Calculated properties

* monoclinic Pd3Sn4 (space group #12): r2SCAN+SOC D(E) averaged from about 0.4 eV below to about 0.4 eV above E_F 0.356 states/eV per atom